Calculated properties

Q: What does r²SCAN+D3(BJ) give for a neutral Te-on-Se antisite (next to 1 Bi and 2 Sb) in Bi3Sb3Se4Te5 (P1) (30-atom cell, from the pure elements)?
A: The formation energy is 0.17 eV.